Simulation summary

r2SCAN gives the (11-1) surface of Cr5Se8 in C2/m (ending in Se over Se, Cr, Cr and 2 Se) a surface energy σ of 0.5 J m-2.
r²SCAN+U+rVV10 predicts that Cl7 F1 Mn3 in Cm, monoclinic has an on-site magnetic moment m_F of 0.11 μB.
r²SCAN with HSE06 band edges gives a missing Zr atom (v_Zr) in ordered Hf0.875Zr0.125O2 in P1, triclinic a (3-/4-) level relative to the valence band maximum of 1.85 eV and a (3-/4-) level's depth below the conduction band minimum of 4.06 eV.
HSE06 predicts that Li incorporated on the Cd sublattice (Li_Cd) in ordered Hg0.25Cd0.75Te in I-42m, tetragonal (on the 2b lattice site at 0, 0, 0.5) (remark: further charges may be stable) has a (+/-) level relative to the valence band maximum of 0.09 eV and a (+/-) level's depth below the conduction band minimum of 1.06 eV.
r²SCAN with HSE06 band edges gives As incorporated on the Si sublattice (As_Si) in Bi2 O9 Si3 in P63/m, hexagonal (in the growth environment that most promotes this defect) a defect formation energy with E_F halfway between the VBM and CBM of 0.88 eV.
HSE06 predicts that the (011) surface of ZnH2Se2O8 in P21/c (ending in O (out of H2O) over O, Se, 2 H (out of H2O) and 2 O, from the bulk band edges) has an electron affinity χ of 4.7 eV.
HSE06 gives a missing O atom (v_O) in B6 Br1 K3 O10 in R3m, rhombohedral (at (0, 0, 0.66), Wyckoff 3a) (remark: further charges may be stable) a (2+/0) level relative to the valence band maximum of 3.20 eV and a (2+/0) level's depth below the conduction band minimum of 3.46 eV.
r2SCAN gives a neutral missing Ge atom (v_Ge) in Fe1 Ge1 Nb1 in Amm2, orthorhombic (2a site (0, 0, 0.59), Ge-rich conditions) a formation energy without structural relaxation of 2.88 eV and a change in total magnetic moment of 0.6 μB.
r2SCAN gives an excess electron self-trapped as a small polaron in Ga3 O7 P1 in R3m, rhombohedral (remark: no self-trapped carrier was found) an energy gain upon self-trapping of 0.00 eV.
r²SCAN with HSE06 band edges gives interstitial H in Li2HfO3 in C2/c a (+/-) level relative to the valence band maximum of 4.50 eV and a (+/-) level's depth below the conduction band minimum of 1.51 eV.
r²SCAN with HSE06 band edges gives Tb incorporated on the Hf sublattice (Tb_Hf) in scheelite-type HfGeO4 a number of unpaired electrons outside 4f shells in charge state +1 of 0.00, a number of unpaired electrons outside 4f shells in charge state 0 of 1 and a number of unpaired electrons outside 4f shells in charge state -1 of 0.00.
r2SCAN predicts that the (10-10) surface of Zr6CO in P-31c (ending in half a plane of Zr4O2 over Zr4C) has a surface energy σ of 1.9 J m-2.
r²SCAN+U predicts that Ag1 O7 P2 V1(100) in P21/c, monoclinic (O termination above O and P, from the bulk band edges) has an electron affinity χ of 4.7 eV.
r2SCAN predicts that Ag5 F8 In1(001) in C2/m, monoclinic (a half-occupied layer of Ag termination above F) has a computed surface gap of 0.90 eV.
r²SCAN+rVV10 predicts that an excess electron self-trapped as a small polaron in Ac1 Cl3 in P63/m, hexagonal has an energy gain upon self-trapping of 0.11 eV, a trap level below the conduction band edge of 1.10 eV and a strain energy of the distorted lattice of 0.99 eV.
r2SCAN gives F migration by the interstitial mechanism in Si2N2O (orthorhombic, charge -1) (remark: this method missed its lab check) a ΔE_m ([0 0 1] direction) of 0.97 eV.
r2SCAN gives Al3 Co2 Mn1(103) in P4/mmm, tetragonal (Al3 Co2 Mn1 termination above Al3 Co2 Mn1) a direction-averaged surface stress (tensile positive) of 1.3 N/m.
r2SCAN predicts that S12 Zr7(001) in P-1, triclinic (Zr termination above 6 S and 6 Zr and, on the other side, 6 S termination above Zr and 4 Zr) has a surface energy averaged over both terminations of 0.36 J m-2 and a mean direction-averaged surface stress (tensile positive) of -0.4 N/m.
r2SCAN gives a dilute Ge solute in Heusler Co2MnSi in Fm-3m (remark: it replaces Si; with a chemical potential of -1.51 eV for the replaced atom) an impurity solution energy relative to its pure element of -0.60 eV.
r²SCAN with HSE06 band edges gives Li on Mg's site in MgZn3S4 in P-43m a 300 K emission peak width (FWHM) for capture of a CBM electron by the 0 charge state of 0.42 eV.
r²SCAN+U gives Ce1 Nb1 O4(110) in C2/c, monoclinic (CeO termination above O) an energy separation of unfilled surface states below the conduction-band bottom of 0.10 eV and a direction-averaged surface stress (tensile positive) of 1.7 N/m.
r²SCAN+rVV10 with HSE06 band edges gives a missing N atom (v_N) in F2 N1 P1 in Cmc21, orthorhombic a zero-phonon transition energy for hole capture by the q = -1 defect of 3.88 eV, a lattice reorganization energy λ (h⁺ capture, initial q = -1) of 1.33 eV, an average phonon energy for hole capture in charge state -1 of 67 meV, a classical activation energy for non-radiative capture of a hole by the defect with charge -1 of 1.22 eV, an emission maximum assuming radiative hole capture by a center of charge -1 of 2.55 eV and a luminescence band width at 300 K for capture of a hole by the defect with charge -1 of 0.76 eV.
r²SCAN+rVV10 predicts that Br6 Li2 Pa1 in P-31m, trigonal has a computed E_g (direct) of 1.24 eV and a computed E_g^SOC of 1.02 eV.
r2SCAN predicts that C1 O3 Ti3(10-1) in P21/m, monoclinic (O termination above O and 3 Ti) has a surface energy σ of 1.6 J m-2.